Computed values

According to r2SCAN meta-GGA, Ni2RuFeY4 (space group I4/mmm) ((110) in-plane biaxial strain of -1.5%) has an out-of-plane strain normal to (110) of 0.925 %.
According to r2SCAN meta-GGA, tetragonal CuRh<sub>2</sub>Zn (space group I-4m2) has a DOS within ~0.2 eV of E<sub>F</sub> of 0.687 states/eV per atom, a Fermi velocity averaged over the Fermi surface of 2.677 10⁵ m/s, a spin polarisation in the vicinity of the Fermi level of -22.71 %, a maximum site-projected spin moment of 0.546 μ_B, a Drude plasma frequency for light polarized along c of 2.960 eV and a directionally averaged resistivity–mean free path product of 15.37 10⁻¹⁶ Ω m².